Q: What does r2SCAN give for Ba2PdGa7 (P-4m2)?
A: The Pd quadrupolar coupling constant CQ (absolute value) is 60.5 MHz and the max. NQR freq. (Pd) is 18.2 MHz.

Task: estimate the r2SCAN result for HfPd5Zn (P4/mmm).
Answer: Zn quadrupolar coupling constant CQ (absolute value) 4.62 MHz and max. NQR freq. (Zn) 1.38 MHz

Task: estimate the r2SCAN result for SrRhBN (P4/nmm).
Answer: B quadrupolar coupling constant CQ (absolute value) 2.21 MHz, max. NQR freq. (B) 1.10 MHz, Vzz(N) -1.92 ×10²¹ V/m², η of the EFG at N 0.00, N quadrupolar coupling constant CQ (absolute value) 0.951 MHz and max. NQR freq. (N) 0.714 MHz

Task: estimate the r2SCAN result for Sc12Ni6Pd (Im-3).
Answer: Ni quadrupolar coupling constant CQ (absolute value) 26.9 MHz, max. NQR freq. (Ni) 15.1 MHz and Vzz(Pd) 0.00 ×10²¹ V/m²

Q: What does r2SCAN+rVV10 give for GdBr2F (P63/mmc)?
A: The Br quadrupolar coupling constant CQ (absolute value) is 13.1 MHz, the max. NQR freq. (Br) is 6.57 MHz, the Vzz(F) is -6.32 ×10²¹ V/m² and the η of the EFG at F is 0.00.

Q: What does r2SCAN give for Ti6OS2 (C2/m)?
A: The S quadrupolar coupling constant CQ (absolute value) is 3.94 MHz and the max. NQR freq. (S) is 1.98 MHz.

Task: estimate the r2SCAN+rVV10 result for C22H28MnN6O10S2 (P-1).
Answer: S quadrupolar coupling constant CQ (absolute value) 36.6 MHz and max. NQR freq. (S) 20.5 MHz

Task: estimate the r2SCAN result for La3Pd6Zn2 (Im-3m).
Answer: Pd quadrupolar coupling constant CQ (absolute value) 214 MHz, max. NQR freq. (Pd) 59.3 MHz, Vzz(Zn) 6.93 ×10²¹ V/m², η of the EFG at Zn 0.00, Zn quadrupolar coupling constant CQ (absolute value) 20.5 MHz and max. NQR freq. (Zn) 6.14 MHz

Q: What does r2SCAN give for TiTaN (P4/mmm)?
A: The Ta quadrupolar coupling constant CQ (absolute value) is 790 MHz, the max. NQR freq. (Ta) is 169 MHz, the Vzz(N) is 0.51 ×10²¹ V/m², the η of the EFG at N is 0.00, the N quadrupolar coupling constant CQ (absolute value) is 0.252 MHz and the max. NQR freq. (N) is 0.189 MHz.

Task: estimate the r2SCAN result for Hf3TaN (Pmn2_1).
Answer: N quadrupolar coupling constant CQ (absolute value) 0.107 MHz and max. NQR freq. (N) 0.096 MHz

Task: estimate the r2SCAN result for VCrAl (I4mm).
Answer: Cr quadrupolar coupling constant CQ (absolute value) 9.54 MHz, max. NQR freq. (Cr) 4.77 MHz, Vzz(Al) -2.05 ×10²¹ V/m², η of the EFG at Al 0.00, Al quadrupolar coupling constant CQ (absolute value) 7.27 MHz and max. NQR freq. (Al) 2.18 MHz

Q: What does r2SCAN give for SrMgAg2Al (I-4m2)?
A: The Al quadrupolar coupling constant CQ (absolute value) is 2.59 MHz and the max. NQR freq. (Al) is 0.776 MHz.

Q: What does r2SCAN+rVV10 give for Cs2KLuSb2 (Ibam)?
A: The K quadrupolar coupling constant CQ (absolute value) is 4.04 MHz, the max. NQR freq. (K) is 2.06 MHz, the Vzz(Lu) is -9.61 ×10²¹ V/m², the η of the EFG at Lu is 0.01, the Lu quadrupolar coupling constant CQ (absolute value) is 811 MHz and the max. NQR freq. (Lu) is 174 MHz.

Q: What does r2SCAN give for CuInGeS4 (I-4)?
A: The In quadrupolar coupling constant CQ (absolute value) is 32.3 MHz, the max. NQR freq. (In) is 5.38 MHz, the Vzz(Ge) is 0.55 ×10²¹ V/m², the η of the EFG at Ge is 0.00, the Ge quadrupolar coupling constant CQ (absolute value) is 2.58 MHz and the max. NQR freq. (Ge) is 0.431 MHz.

Q: What does r2SCAN+U give for Na3LiCuTeO6 (C2)?
A: The Cu quadrupolar coupling constant CQ (absolute value) is 105 MHz, the max. NQR freq. (Cu) is 52.6 MHz, the Vzz(Te) is 4.16 ×10²¹ V/m² and the η of the EFG at Te is 0.01.

Q: What does r2SCAN+rVV10 give for RaCdOSe (P63mc)?
A: The O quadrupolar coupling constant CQ (absolute value) is 4.33 MHz, the max. NQR freq. (O) is 1.30 MHz, the Vzz(Se) is -11.9 ×10²¹ V/m² and the η of the EFG at Se is 0.00.

Task: estimate the r2SCAN+U result for Sr2Cu(PO4)2 (C2/m).
Answer: Cu quadrupolar coupling constant CQ (absolute value) 46.5 MHz, max. NQR freq. (Cu) 23.3 MHz, Vzz(P) -2.00 ×10²¹ V/m² and η of the EFG at P 0.96

Q: What does r2SCAN give for Zr2TiO6 (P4_2/mnm)?
A: The Ti quadrupolar coupling constant CQ (absolute value) is 13.2 MHz and the max. NQR freq. (Ti) is 2.84 MHz.

Q: What does r2SCAN give for Zr4ZnGa (P4/mcc)?
A: The Zn quadrupolar coupling constant CQ (absolute value) is 16.7 MHz, the max. NQR freq. (Zn) is 5.00 MHz, the Vzz(Ga) is 6.95 ×10²¹ V/m², the η of the EFG at Ga is 0.00, the Ga quadrupolar coupling constant CQ (absolute value) is 28.7 MHz and the max. NQR freq. (Ga) is 14.4 MHz.

Task: estimate the r2SCAN result for ZrTi2Ga (P2/m).
Answer: Ga quadrupolar coupling constant CQ (absolute value) 25.2 MHz and max. NQR freq. (Ga) 12.8 MHz

Q: What does r2SCAN give for Sr2NiPt4Ga3 (P-4m2)?
A: The Ni quadrupolar coupling constant CQ (absolute value) is 1.24 MHz and the max. NQR freq. (Ni) is 0.622 MHz.

Task: estimate the r2SCAN+U result for ludwigite-type Ni2AlO2(BO3).
Answer: B quadrupolar coupling constant CQ (absolute value) 2.61 MHz and max. NQR freq. (B) 1.31 MHz

Task: estimate the r2SCAN result for BiCuW2O8 (P-1).
Answer: Cu quadrupolar coupling constant CQ (absolute value) 43.2 MHz, max. NQR freq. (Cu) 22.4 MHz, Vzz(W) 20.7 ×10²¹ V/m² and η of the EFG at W 0.78

Task: estimate the r2SCAN result for Sr2Pt3Ge (R-3m).
Answer: Ge quadrupolar coupling constant CQ (absolute value) 18.6 MHz and max. NQR freq. (Ge) 3.11 MHz

Q: What does r2SCAN+rVV10 give for K2PtI2Br4 (I4/mmm)?
A: The I quadrupolar coupling constant CQ (absolute value) is 1320 MHz, the max. NQR freq. (I) is 396 MHz, the Vzz(Br) is 55.4 ×10²¹ V/m², the η of the EFG at Br is 0.01, the Br quadrupolar coupling constant CQ (absolute value) is 414 MHz and the max. NQR freq. (Br) is 207 MHz.

Task: estimate the r2SCAN result for RbVWO6 (P312).
Answer: O quadrupolar coupling constant CQ (absolute value) 1.12 MHz and max. NQR freq. (O) 0.330 MHz

Q: What does r2SCAN give for ZnScInO4 (Imma)?
A: The Sc quadrupolar coupling constant CQ (absolute value) is 3.86 MHz, the max. NQR freq. (Sc) is 0.819 MHz, the Vzz(In) is 2.27 ×10²¹ V/m², the η of the EFG at In is 0.80, the In quadrupolar coupling constant CQ (absolute value) is 42.4 MHz and the max. NQR freq. (In) is 6.68 MHz.

Task: estimate the r2SCAN result for MgV2Pd8 (C2/m).
Answer: V quadrupolar coupling constant CQ (absolute value) 1.86 MHz and max. NQR freq. (V) 0.395 MHz

Task: estimate the r2SCAN result for BaCuO2Br (Cmcm).
Answer: Cu quadrupolar coupling constant CQ (absolute value) 71.7 MHz, max. NQR freq. (Cu) 36.0 MHz, Vzz(O) -11.4 ×10²¹ V/m², η of the EFG at O 0.08, O quadrupolar coupling constant CQ (absolute value) 7.06 MHz and max. NQR freq. (O) 2.12 MHz

Q: What does r2SCAN give for LaMnNiSi2 (I-4m2)?
A: The Mn quadrupolar coupling constant CQ (absolute value) is 1.16 MHz, the max. NQR freq. (Mn) is 0.349 MHz, the Vzz(Ni) is 0.40 ×10²¹ V/m², the η of the EFG at Ni is 0.00, the Ni quadrupolar coupling constant CQ (absolute value) is 1.57 MHz and the max. NQR freq. (Ni) is 0.784 MHz.

Q: What does r2SCAN+rVV10 give for BaMgBiH (P3m1)?
A: The Mg quadrupolar coupling constant CQ (absolute value) is 0.868 MHz, the max. NQR freq. (Mg) is 0.260 MHz, the Vzz(Bi) is -11.2 ×10²¹ V/m², the η of the EFG at Bi is 0.00, the Bi quadrupolar coupling constant CQ (absolute value) is 115 MHz and the max. NQR freq. (Bi) is 19.1 MHz.

Q: What does r2SCAN give for Mg5Zn2In (I4/mcm)?
A: The In quadrupolar coupling constant CQ (absolute value) is 145 MHz and the max. NQR freq. (In) is 24.1 MHz.